bare Mo(110), (tert-butylimido)tris(dimethylamido)tantalum adsorbed on a full inhibitor layer of butanethiol (bound by BuSH → C4H9S* + ½ H2; 5.9 per nm²), less one molecule per cell,, 1.54 nm² cell
functional: rev-vdW-DF2//r2SCAN+rVV10
remark: not checked against measurements; its electronic state is in doubt
molecular ΔE_ads (negative for binding): -0.63 eV

amorphous TiO2 with an OH density of 4.1 nm⁻² and an adsorbed O-Ru(cymene)(chd·H)* left by O-H* + Ru(cymene)(chd), H2 adsorbed, supercell area of 1.46 nm²
functional: r2SCAN+rVV10
remark: not checked against measurements; one patch of a glass that a learned potential made
molecular ΔE_ads (negative for binding): -0.09 eV

amorphous Si3N4 with 4.3 F and 4.3 NH per nm², bis(ethylbenzene)molybdenum adsorbed, 1.16 nm² cell
functional: r2SCAN+rVV10
remark: not checked against measurements; a structure isn't fully relaxed; crowded by its periodic images; one patch of a glass that a learned potential made; the slab has a lower form
molecular ΔE_ads (negative for binding): -0.94 eV

bare W(110), dicarbonyl(methylcyclopentadienyl)(nitrosyl)molybdenum adsorbed on a full inhibitor layer of aniline (bound by aniline → C6H6N* + ½ H2; 2.7 per nm²), 1.48 nm² cell
functional: optB88-vdW//r2SCAN+rVV10
remark: not checked against measurements
molecular ΔE_ads (negative for binding): -0.98 eV

amorphous Al2O3 (7.2 OH per nm²) that has undergone O-H* + MoO2Br2 → O-MoO2Br* + HBr, H2 adsorbed, supercell area of 1.11 nm²
functional: r2SCAN+rVV10
remark: not checked against measurements; one patch of a glass that a learned potential made; the slab has a lower form
molecular ΔE_ads (negative for binding): -0.12 eV

hydroxylated rutile SnO2(110) with terminal and bridging OH at 4.7 and 4.7 per nm² respectively, MoCl5 adsorbed on a full inhibitor layer of (dimethylamino)trimethylsilane (bound by SiMe3(NMe2) + H* → SiC3H9* + C2H7N; 2.3 per nm²), supercell area of 1.29 nm²
functional: HSE06-D3(BJ)//r2SCAN+rVV10
remark: not checked against measurements; sensitive to the slab's thickness
molecular ΔE_ads (negative for binding): -0.52 eV

TiN(100) (clean surface), Mo(CO)6 adsorbed on a full inhibitor layer of trichloro(propyl)silane (bound by Si(nPr)Cl3 → SiC3H7Cl2* + Cl*; 1.7 per nm²), less one molecule per cell,, supercell area of 1.78 nm²
functional: rev-vdW-DF2//r2SCAN+rVV10
remark: not checked against measurements; its electronic state is in doubt
molecular ΔE_ads (negative for binding): -1.00 eV

model ruthenium native oxide, disordered RuO2 on Ru(0001), OH density 3.8 per nm², tetrakis(dimethylamido)hafnium adsorbed on a full inhibitor layer of bis(dimethylamino)dimethylsilane (bound by SiMe2(NMe2)2 + H* → SiC4H12N* + C2H7N; 1.9 per nm²), supercell area of 1.57 nm²
functional: optB88-vdW//r2SCAN+rVV10
remark: not checked against measurements; a surface atom is drawn up, over an unknown barrier; includes a rearrangement of the surface; its electronic state is in doubt; one patch of a glass that a learned potential made
molecular ΔE_ads (negative for binding): -1.13 eV

non-crystalline HfO2 with 6.7 surface OH groups per square nanometer, HfCl4 adsorbed on a full inhibitor layer of dichlorodimethylsilane (bound by SiMe2Cl2 + H* → SiC2H6Cl* + HCl; 3.3 per nm²), supercell area of 1.19 nm²
functional: rev-vdW-DF2//r2SCAN+rVV10
remark: not checked against measurements; one patch of a glass that a learned potential made
molecular ΔE_ads (negative for binding): -0.56 eV

pristine Cu(100), Mo(CO)6 adsorbed, supercell area of 1.01 nm²
functional: RPBE//r2SCAN+rVV10
remark: not checked against measurements
molecular ΔE_ads (negative for binding): 0.44 eV

methyl-functionalized amorphous SiO2 (model of SiOCH) with 2.8 Si-CH3/nm² and 1.4 OH/nm², bis(1-dimethylamino-2-propoxo)copper adsorbed on a full inhibitor layer of (dimethylamino)trimethylsilane (bound by SiMe3(NMe2) + H* → SiC3H9* + C2H7N; 0.7 per nm²), supercell area of 1.45 nm²
functional: r2SCAN+rVV10
remark: not checked against measurements; one patch of a glass that a learned potential made; the slab may have a lower form
molecular ΔE_ads (negative for binding): -0.88 eV

pristine Ru(0001), tricarbonyl(trimethylenemethane)ruthenium adsorbed on a full inhibitor layer of (dimethylamino)trimethylsilane (bound by SiMe3(NMe2) → SiC5H14N* + ½ H2; 1.9 per nm²), supercell area of 1.57 nm²
functional: r2SCAN+rVV10
remark: not checked against measurements; it binds more strongly between the inhibitors
molecular ΔE_ads (negative for binding): -0.45 eV